Simulation summary

Q: What does PBE give for BaSi3 (space group P6_3/mmc) (wavelength: 633, thickness: 10)?
A: The plasma energy (minimum over polarisation directions) is 2.83 eV, the R at 633 nm is 53 %, the plasmonic figure of merit −ε′/ε″ at 633 nm is 0.00, the lightness L* is 78, the color coordinate a* is 3 and the CIELAB b* is 0.00.

Task: estimate the r2SCAN+D4 result for BiCdO2Br (space group Cmcm).
Answer: minimum energy spacing between the highest and second-highest valence bands near the band edge 0.11 eV, hole effective mass in the lightest direction 0.67 m0 and energy separation between the highest and second-highest valence bands at the VBM k-point 0.28 eV

Q: What does r2SCAN, averaged at 300 K give for AsPTe2I2 (space group P3m1)?
A: The mean hole effective mass m_h* is 0.54 m0.

Task: estimate the r2SCAN, from the optical spectrum result for Cu7Al (space group Fm-3m).
Answer: free-carrier plasma energy 7.91 eV